| compound | space group | system | theory | remark | surface energy [J/m²] |
|---|---|---|---|---|---|
| zinc-blende CdS (110) | F-43m, cubic | 8.3 Å thin film | DFT-PBEsol | - | 0.42 |
| LiBC5 (010) | Amm2, orthorhombic | 7.6 Å thin film | RPBE | doubtful: it includes the strain energy of another functional's geometry | 2.99 |